Calculated properties

Task: estimate the DD-RSH-CAM result for an Au interstitial (Au_i) in zinc-blende Ge0.5Si0.5 in F-43m (remark: a lower state may be missing; a less sure level; unreliable, as a larger cell changes the relaxation energy greatly; this method missed its lab check on levels).
Answer: mean phonon energy of the q → q + 1 hole-capture transition with q = 0 27 meV